* an O vacancy with added H near the interface of amorphous HfO2 on amorphous In2O3, 1.0 Å into the amorphous HfO2 from interface 1: TASK (remark: one site in one model; shallow levels aren't counted; the passivant doesn't stay bonded at the defect; a nearby site is lower; a lower state of another sort isn't counted; its depth differs with its charge) stable charge state at the a-In2O3 VBM 3 e, charge state of lowest formation energy at the conduction band minimum of amorphous In2O3 1 e